Ti2V4O9 [P-3c1], temperature: 300, grain: 50, mass of: Ti, mass: 150.0 by Boltzmann equation in r2SCAN+U, with Ti's mass set to 150 (remark: without scattering by spins) -> lattice thermal conductivity along the b axis at 300 K (BTE, r2SCAN+U) with the atomic mass of one element modified 11.69 W m⁻¹ K⁻¹, lattice thermal conductivity along the c axis at 300 K (BTE, r2SCAN+U, one element's mass altered) 11.50 W m⁻¹ K⁻¹, average lattice thermal conductivity for a grain size of 50 nm at 300 K (BTE, r2SCAN+U, atomic mass of one element changed) 4.04 W m⁻¹ K⁻¹
rhombohedral GdH2Br [R-3m, rhombohedral], temperature: 300, mass of: H, mass: 19.0 by Boltzmann equation in r2SCAN+U+rVV10, with H's mass set to 19 (remark: without scattering by spins) -> lattice thermal conductivity along the b axis at 300 K (BTE, r2SCAN+U) with the atomic mass of one element modified 6.10 W m⁻¹ K⁻¹, lattice thermal conductivity along the c axis at 300 K (BTE, r2SCAN+U, one element's mass altered) 1.36 W m⁻¹ K⁻¹